| crystal | space group | system | functional | lowest Γ-point phonon frequency excluding acoustic modes (imaginary reported as negative) [1/cm] |
|---|---|---|---|---|
| SrMgZnGa2 | I-4m2 | at 1 GPa | PET-OMat-S (machine-learned potential) | 86.14 |